Calculated properties

| Formula | Space group | Case | Functional | Remark | Result | expt. |
|---|---|---|---|---|---|---|
| hexagonal PdSn intermetallic | P6$_{3}$/mmc | - | EV93 | - | calculated electronic band gap 0.00 eV | PdSn (B31, Pnma): band gap = 0 eV (a metal, no gap) |
| triclinic CsBi$_{2}$Br$_{7}$ (cesium bismuth bromide) | P$\bar{1}$ | neutral Br self-interstitial, relative to the pure elements, supercell of 40 atoms | r²SCAN+rVV10 | doubtful: it includes the strain energy of another functional's geometry | defect formation enthalpy ΔH$_{f}$ 0.47 eV | - |
| Hg3Zn2Te5 | F222 | As substituting for Te (site 2 of 3), 1 in 15 | LDA | - | ΔE$_{sub}$ 0.85 eV | - |
| hexagonal Sc$_{4}$SbS$_{3}$ | P6$_{3}$/mmc | - | r2SCAN | - | a-axis lattice constant 3.771 Å; c-axis length 25.16 Å | - |